Simulation summary

compound  system  functional  remark  log10 of the frequency factor for reaction of the adsorbed molecule in s⁻¹ at 250 °C  log10 k_fwd (k_fwd in s⁻¹, adsorbed reactant) at 250 °C
bare W(110) slab  reaction [C2H3O2]* + Ru(EtCp)2 → EtCp* + [C2H3O2]Ru(EtCp)* (Ru(EtCp)2 = bis(ethylcyclopentadienyl)ruthenium) at a full inhibitor layer of acetic acid (bound by AcOH → C2H3O2* + ½ H2; 7.4 per nm²), less one molecule per cell,, 1.48 nm² supercell, gas pressure 10 Pa  transition-state theory on r2SCAN+rVV10  not checked against measurements; from a constrained structure, not a true saddle; with estimated vibrations  12.6  -49.7
amorphous SiO2 with 4.1 OH per nm²  reaction O-[C5H13O2Si]* + RuCp2 → O-Ru(C5H5)* + [C5H13O2Si]C5H5 (RuCp2 = bis(cyclopentadienyl)ruthenium) at a full inhibitor layer of trimethoxy(propyl)silane (bound by Si(nPr)(OMe)3 + H* → SiC5H13O2* + CH4O; 2.8 per nm²), less one molecule per cell,, 1.45 nm² cell, gas at 10 Pa  transition-state theory on r2SCAN+rVV10  not checked against measurements; a higher saddle may lie on the way; from a constrained structure, not a true saddle; one patch of a glass that a learned potential made; the slab has a lower form; with estimated vibrations  11.6  -24.4
a-Si₃N₄ surface bearing 4.3 NH₂ groups and 4.3 NH groups per nm²  reaction [CHO2]* + Ru(tmm)(CO)3 → [CHO2]Ru(tmm)(CO)2* + CO (Ru(tmm)(CO)3 = tricarbonyl(trimethylenemethane)ruthenium) at a full inhibitor layer of HCOOH (bound by HCOOH + NH2* → CHO2* + NH3; 4.3 per nm²), 1.16 nm² supercell, gas pressure 10 Pa  transition-state theory on r2SCAN+rVV10  not checked against measurements; an unconfirmed saddle; its edge-sharing tetrahedra may be unusually reactive; one patch of a glass that a learned potential made; the slab has a lower form; with estimated vibrations  13.5  -4.2
amorphous HfO₂ surface with an OH density of 6.7 nm⁻²  reaction O-H* + HfCp2Cl2 → O-Hf(C5H5)Cl2* + CpH (HfCp2Cl2 = dichlorobis(cyclopentadienyl)hafnium) at a full inhibitor layer of aniline (bound by aniline + OH* → C6H6N* + H2O; 4.2 per nm²), 1.19 nm² supercell, gas pressure 10 Pa  transition-state theory on r2SCAN+rVV10  not checked against measurements; from a constrained structure, not a true saddle; one patch of a glass that a learned potential made; with estimated vibrations  11.6  -42.7